We ran r²SCAN+rVV10 on SiAs₄S₈ (F4̄3m) and found that its electron effective mass in the lightest direction is 0.36 m0, its m*_e along the heaviest axis is 0.36 m0, its CB to CB+1 separation ΔE at the CBM k-point is 1.03 eV, its minimum CB to CB+1 separation ΔE_min around the CBM is 0.93 eV, its splitting between the spin-up and spin-down conduction band minima is 0.00 eV and its smallest principal effective mass of holes is 0.64 m0.